Calculated properties

## amorphous In-Ga oxide (In:Ga = 1:2), O atom (neighbours Ga at 1.81 Å (which has 5 O), Ga at 1.87 Å (5 O), In at 2.05 Å (7 O)), defect-free, quenched sample 1
r2SCAN results
remark: not checked against measurements; a learned potential made the glass
initial-state O 1s binding-energy shift (relative to its element's mean in the defect-free film): -0.47 eV

## amorphous indium gallium oxide with an atomic In:Ga ratio of 2:1, O atom (bonded to 2 In and 1 Ga; 2.92 Å from the defect) at interstitial H (charge -1; as a hydroxyl; nearest metals In at 2.4 Å, In at 2.5 Å, In at 2.6 Å, Ga at 2.8 Å and In at 3.1 Å)
r2SCAN results
remark: not checked against measurements; a learned potential made the glass; the structure isn't a minimum in HSE06; it may ionize in a larger cell; metals trap two of the electrons, and in HSE06 such forms are almost never as stable as charge +1; without the cell's charged background, about 0.2 eV higher per unit of positive charge; with the core hole its sign may differ
initial-state O 1s binding-energy shift (relative to its element's mean in the defect-free film): -0.59 eV
initial-state O 1s binding-energy shift (relative to the same atom without the defect): -0.19 eV

## a-InGaZnO (In:Ga:Zn = 3:1:1), O atom (bonded to 3 In; 2.27 Å from the defect) at an O vacancy (charge +2; the missing O was bonded to 2 In, 1 Ga and 1 Zn; nearest metals Zn at 2.1 Å, In at 2.4 Å, Ga at 2.5 Å, In at 2.7 Å and Zn at 3.3 Å)
r2SCAN results
remark: not checked against measurements; a learned potential made the glass; includes a lasting rearrangement of the glass; without the cell's charged background, about 0.2 eV higher per unit of positive charge; with the core hole its sign may differ
initial-state O 1s binding-energy shift (relative to its element's mean in the defect-free film): -0.21 eV
initial-state O 1s binding-energy shift (relative to the same atom without the defect): 0.32 eV

## a-InGaZnO₄ model prepared by cooling at 270 K/ps, O atom (bonded to 2 In and 1 Ga; 3.09 Å from the defect) at an O vacancy holding one H (charge -1; as H on metal; the missing O was bonded to 2 In and 1 Zn; nearest metals In at 1.9 Å, In at 2.0 Å, In at 2.6 Å, Ga at 3.2 Å and Ga at 3.3 Å)
r2SCAN results
remark: not checked against measurements; a learned potential made the glass; metals trap two of the electrons, and in HSE06 such forms are almost never as stable as charge +1; includes a lasting rearrangement of the glass; without the cell's charged background, about 0.2 eV higher per unit of positive charge; with the core hole its sign may differ
initial-state O 1s binding-energy shift (relative to its element's mean in the defect-free film): -0.01 eV
initial-state O 1s binding-energy shift (relative to the same atom without the defect): 0.17 eV

## amorphous indium gallium oxide with an atomic In:Ga ratio of 1:1, O atom (bonded to 2 In and 1 Ga; 3.06 Å from the defect) at an O vacancy (charge +2; the missing O was bonded to 1 In and 2 Ga; nearest metals Ga at 1.8 Å, In at 2.3 Å, Ga at 2.7 Å, Ga at 2.8 Å and In at 3.2 Å)
r2SCAN results
remark: not checked against measurements; a learned potential made the glass; includes a lasting rearrangement of the glass; without the cell's charged background, about 0.2 eV higher per unit of positive charge; with the core hole its sign may differ
initial-state O 1s binding-energy shift (relative to its element's mean in the defect-free film): -0.51 eV
initial-state O 1s binding-energy shift (relative to the same atom without the defect): -0.10 eV

## amorphous In-Ga-Zn oxide (In:Ga:Zn = 1:1:4), O atom (bonded to 2 In and 1 Zn; 2.79 Å from the defect) at interstitial H (charge -1; as a hydroxyl; nearest metals Zn at 2.5 Å, Zn at 2.6 Å, In at 2.7 Å, In at 2.8 Å and Zn at 2.9 Å)
r2SCAN results
remark: not checked against measurements; a learned potential made the glass; it may ionize in a larger cell; metals trap two of the electrons, and in HSE06 such forms are almost never as stable as charge +1; without the cell's charged background, about 0.2 eV higher per unit of positive charge; with the core hole its sign may differ
initial-state O 1s binding-energy shift (relative to its element's mean in the defect-free film): -0.50 eV
initial-state O 1s binding-energy shift (relative to the same atom without the defect): -0.08 eV

## a-InGaZnO (In:Ga:Zn = 1:4:1), O atom (bonded to 2 In, 1 Ga and 1 Zn; 3.58 Å from the defect) at an O vacancy holding one H (charge +1; as H on metal; the missing O was bonded to 1 In and 2 Ga; nearest metals Ga at 1.7 Å, Ga at 1.9 Å, In at 2.2 Å, Ga at 3.4 Å and In at 3.4 Å)
r2SCAN results
remark: not checked against measurements; a learned potential made the glass; without the cell's charged background, about 0.2 eV higher per unit of positive charge; with the core hole its sign may differ
initial-state O 1s binding-energy shift (relative to its element's mean in the defect-free film): 0.16 eV
initial-state O 1s binding-energy shift (relative to the same atom without the defect): -0.08 eV

## a-InGaZnO (In:Ga:Zn = 3:1:2), O atom (bonded to 3 In and 1 Ga; 3.15 Å from the defect) at interstitial H (charge +1; as a hydroxyl; nearest metals In at 2.6 Å, In at 2.7 Å, In at 2.8 Å, Ga at 2.8 Å and In at 2.9 Å)
r2SCAN results
remark: not checked against measurements; a learned potential made the glass; without the cell's charged background, about 0.2 eV higher per unit of positive charge; with the core hole its sign may differ
initial-state O 1s binding-energy shift (relative to its element's mean in the defect-free film): -0.14 eV
initial-state O 1s binding-energy shift (relative to the same atom without the defect): 0.06 eV

## amorphous In-Ga-Zn oxide (In:Ga:Zn = 1:1:2), O atom (bonded to 2 Ga and 1 Zn; 2.65 Å from the defect) at interstitial H (charge -1; as a hydroxyl; nearest metals Zn at 2.4 Å, Zn at 2.4 Å, Zn at 2.5 Å, Ga at 2.8 Å and In at 3.0 Å)
r2SCAN results
remark: not checked against measurements; a learned potential made the glass; it may ionize in a larger cell; metals trap two of the electrons, and in HSE06 such forms are almost never as stable as charge +1; without the cell's charged background, about 0.2 eV higher per unit of positive charge; with the core hole its sign may differ
initial-state O 1s binding-energy shift (relative to its element's mean in the defect-free film): -0.32 eV
initial-state O 1s binding-energy shift (relative to the same atom without the defect): -0.08 eV

## a-InGaZnO (In:Ga:Zn = 2:3:1), O atom (bonded to 2 Ga and 1 Zn; 2.83 Å from the defect) at interstitial H (charge -1; as H on metal; nearest metals Ga at 1.6 Å, Zn at 1.7 Å, Ga at 2.5 Å, Ga at 3.0 Å and In at 3.0 Å)
r2SCAN results
remark: not checked against measurements; a learned potential made the glass; usually not the lowest form at this charge; includes a lasting rearrangement of the glass; without the cell's charged background, about 0.2 eV higher per unit of positive charge; with the core hole its sign may differ
initial-state O 1s binding-energy shift (relative to its element's mean in the defect-free film): -0.61 eV
initial-state O 1s binding-energy shift (relative to the same atom without the defect): -0.05 eV

## amorphous Ga₂O₃, O atom (bonded to 3 Ga; 2.42 Å from the defect) at an O vacancy holding one H (charge +1; as H on metal; the missing O was bonded to 3 Ga; nearest metals Ga at 1.8 Å, Ga at 2.0 Å, Ga at 2.3 Å, Ga at 3.1 Å and Ga at 3.2 Å)
r2SCAN results
remark: not checked against measurements; a learned potential made the glass; without the cell's charged background, about 0.2 eV higher per unit of positive charge; with the core hole its sign may differ
initial-state O 1s binding-energy shift (relative to its element's mean in the defect-free film): 0.29 eV
initial-state O 1s binding-energy shift (relative to the same atom without the defect): 0.03 eV

## amorphous indium zinc oxide with an atomic In:Zn ratio of 5:1, O atom (bonded to 4 In; 3.95 Å from the defect) at interstitial H (charge -1; as a hydroxyl; nearest metals In at 2.4 Å, In at 2.7 Å, In at 2.7 Å, In at 2.7 Å and In at 2.8 Å)
r2SCAN results
remark: not checked against measurements; a learned potential made the glass; it may ionize in a larger cell; metals trap two of the electrons, and in HSE06 such forms are almost never as stable as charge +1; without the cell's charged background, about 0.2 eV higher per unit of positive charge; with the core hole its sign may differ
initial-state O 1s binding-energy shift (relative to its element's mean in the defect-free film): 0.18 eV
initial-state O 1s binding-energy shift (relative to the same atom without the defect): 0.10 eV

## amorphous indium zinc oxide with an atomic In:Zn ratio of 1:5, O atom (bonded to 4 Zn; 3.21 Å from the defect) (the lower in shift of 2 such) at an O vacancy (charge 0; the missing O was bonded to 4 Zn; nearest metals Zn at 1.7 Å, Zn at 1.9 Å, Zn at 2.1 Å, Zn at 2.8 Å and Zn at 2.9 Å)
r2SCAN results
remark: not checked against measurements; a learned potential made the glass; it may ionize in a larger cell; with the core hole its sign may differ
initial-state O 1s binding-energy shift (relative to its element's mean in the defect-free film): -0.30 eV
initial-state O 1s binding-energy shift (relative to the same atom without the defect): -0.04 eV

## amorphous indium gallium oxide with an atomic In:Ga ratio of 1:5, O atom (bonded to 1 In and 2 Ga; 3.52 Å from the defect) at interstitial H (charge +1; as a hydroxyl; nearest metals In at 2.4 Å, Ga at 2.5 Å, In at 2.6 Å, Ga at 3.0 Å and Ga at 3.4 Å)
r2SCAN results
remark: not checked against measurements; a learned potential made the glass; without the cell's charged background, about 0.2 eV higher per unit of positive charge; with the core hole its sign may differ
initial-state O 1s binding-energy shift (relative to its element's mean in the defect-free film): 0.24 eV
initial-state O 1s binding-energy shift (relative to the same atom without the defect): 0.27 eV

## a-InGaZnO (In:Ga:Zn = 1:3:2), O atom (bonded to 1 Ga and 2 Zn; 2.76 Å from the defect) at an O vacancy holding one H (charge +1; as H on metal; the missing O was bonded to 1 In, 1 Ga and 1 Zn; nearest metals Zn at 1.8 Å, In at 2.2 Å, Ga at 2.7 Å, Zn at 3.3 Å and Zn at 3.7 Å)
r2SCAN results
remark: not checked against measurements; a learned potential made the glass; without the cell's charged background, about 0.2 eV higher per unit of positive charge; with the core hole its sign may differ
initial-state O 1s binding-energy shift (relative to its element's mean in the defect-free film): -0.50 eV
initial-state O 1s binding-energy shift (relative to the same atom without the defect): 0.01 eV

## amorphous indium zinc oxide with an atomic In:Zn ratio of 2:1, O atom (bonded to 2 In and 2 Zn; to 2 In and 1 Zn without the defect; 3.77 Å from the defect) at interstitial H (charge +1; as a hydroxyl; nearest metals Zn at 2.7 Å, In at 2.7 Å, In at 2.9 Å, Zn at 3.0 Å and In at 3.2 Å)
r2SCAN results
remark: not checked against measurements; a learned potential made the glass; without the cell's charged background, about 0.2 eV higher per unit of positive charge; with the core hole its sign may differ
initial-state O 1s binding-energy shift (relative to its element's mean in the defect-free film): -0.45 eV
initial-state O 1s binding-energy shift (relative to the same atom without the defect): 0.00 eV

## amorphous In₂O₃, O atom (bonded to 3 In; 2.93 Å from the defect) at interstitial H (charge +1; as a hydroxyl; nearest metals In at 2.5 Å, In at 2.5 Å, In at 2.7 Å, In at 2.8 Å and In at 2.9 Å)
r2SCAN results
remark: not checked against measurements; a learned potential made the glass; without the cell's charged background, about 0.2 eV higher per unit of positive charge; with the core hole its sign may differ
initial-state O 1s binding-energy shift (relative to its element's mean in the defect-free film): 0.20 eV
initial-state O 1s binding-energy shift (relative to the same atom without the defect): 0.16 eV

## a-InGaZnO (In:Ga:Zn = 4:2:3), O atom (bonded to 3 In and 1 Ga; 3.95 Å from the defect) at interstitial H (charge -1; as a hydroxyl; nearest metals Zn at 2.6 Å, In at 2.6 Å, In at 2.7 Å, Ga at 2.8 Å and Ga at 3.1 Å)
r2SCAN results
remark: not checked against measurements; a learned potential made the glass; it may ionize in a larger cell; metals trap two of the electrons, and in HSE06 such forms are almost never as stable as charge +1; without the cell's charged background, about 0.2 eV higher per unit of positive charge; with the core hole its sign may differ
initial-state O 1s binding-energy shift (relative to its element's mean in the defect-free film): -0.21 eV
initial-state O 1s binding-energy shift (relative to the same atom without the defect): -0.03 eV

## amorphous indium zinc oxide with an atomic In:Zn ratio of 1:3, O atom (bonded to 1 In and 3 Zn; 2.70 Å from the defect) at an O vacancy holding one H (charge +1; as H on metal; the missing O was bonded to 3 In and 1 Zn; nearest metals Zn at 2.0 Å, In at 2.1 Å, In at 2.2 Å, In at 2.7 Å and Zn at 2.8 Å)
r2SCAN results
remark: not checked against measurements; a learned potential made the glass; without the cell's charged background, about 0.2 eV higher per unit of positive charge; with the core hole its sign may differ
initial-state O 1s binding-energy shift (relative to its element's mean in the defect-free film): 0.01 eV
initial-state O 1s binding-energy shift (relative to the same atom without the defect): -0.01 eV

## amorphous indium zinc oxide with an atomic In:Zn ratio of 1:2, O atom (bonded to 2 In and 2 Zn; 2.73 Å from the defect) at interstitial H (charge -1; as H on metal; nearest metals In at 1.9 Å, In at 1.9 Å, In at 3.1 Å, Zn at 3.1 Å and Zn at 3.2 Å)
r2SCAN results
remark: not checked against measurements; a learned potential made the glass; usually not the lowest form at this charge; without the cell's charged background, about 0.2 eV higher per unit of positive charge; with the core hole its sign may differ
initial-state O 1s binding-energy shift (relative to its element's mean in the defect-free film): -0.29 eV
initial-state O 1s binding-energy shift (relative to the same atom without the defect): -0.02 eV

## amorphous In-Ga-Zn oxide (In:Ga:Zn = 4:1:1), O atom (bonded to 2 In and 1 Zn; 3.77 Å from the defect) at interstitial H (charge -1; as a hydroxyl; nearest metals In at 2.4 Å, In at 2.4 Å, In at 2.5 Å, In at 2.9 Å and Ga at 3.0 Å)
r2SCAN results
remark: not checked against measurements; a learned potential made the glass; metals trap two of the electrons, and in HSE06 such forms are almost never as stable as charge +1; includes a lasting rearrangement of the glass; without the cell's charged background, about 0.2 eV higher per unit of positive charge; with the core hole its sign may differ
initial-state O 1s binding-energy shift (relative to its element's mean in the defect-free film): -0.61 eV
initial-state O 1s binding-energy shift (relative to the same atom without the defect): -0.01 eV

## amorphous In-Ga-Zn oxide (In:Ga:Zn = 2:1:2), O atom (bonded to 1 In, 1 Ga and 2 Zn; 2.81 Å from the defect) at an O vacancy holding one H (charge -1; as H on metal; the missing O was bonded to 1 In, 1 Ga and 1 Zn; nearest metals Ga at 1.8 Å, Zn at 2.0 Å, In at 2.5 Å, Zn at 3.0 Å and Zn at 3.3 Å)
r2SCAN results
remark: not checked against measurements; a learned potential made the glass; it may ionize in a larger cell; metals trap two of the electrons, and in HSE06 such forms are almost never as stable as charge +1; includes a lasting rearrangement of the glass; without the cell's charged background, about 0.2 eV higher per unit of positive charge; with the core hole its sign may differ
initial-state O 1s binding-energy shift (relative to its element's mean in the defect-free film): 0.66 eV
initial-state O 1s binding-energy shift (relative to the same atom without the defect): 0.45 eV

## a-InGaZnO (In:Ga:Zn = 10:1:1), O atom (bonded to 3 In and 1 Ga; to 2 In and 1 Ga without the defect; 2.82 Å from the defect) at interstitial H (charge -1; as a hydroxyl; nearest metals Ga at 2.4 Å, In at 2.4 Å, Zn at 2.6 Å, In at 2.8 Å and In at 3.1 Å)
r2SCAN results
remark: not checked against measurements; a learned potential made the glass; metals trap two of the electrons, and in HSE06 such forms are almost never as stable as charge +1; includes a lasting rearrangement of the glass; without the cell's charged background, about 0.2 eV higher per unit of positive charge; with the core hole its sign may differ
initial-state O 1s binding-energy shift (relative to its element's mean in the defect-free film): 0.29 eV
initial-state O 1s binding-energy shift (relative to the same atom without the defect): 0.12 eV

## a-InGaZnO (In:Ga:Zn = 2:1:1), O atom (bonded to 2 In and 1 Ga; 3.50 Å from the defect) at an O vacancy (charge +2; the missing O was bonded to 2 In and 1 Zn; nearest metals In at 2.2 Å, Zn at 2.4 Å, In at 2.4 Å, In at 3.1 Å and Zn at 3.2 Å)
r2SCAN results
remark: not checked against measurements; a learned potential made the glass; without the cell's charged background, about 0.2 eV higher per unit of positive charge; with the core hole its sign may differ
initial-state O 1s binding-energy shift (relative to its element's mean in the defect-free film): 0.15 eV
initial-state O 1s binding-energy shift (relative to the same atom without the defect): -0.08 eV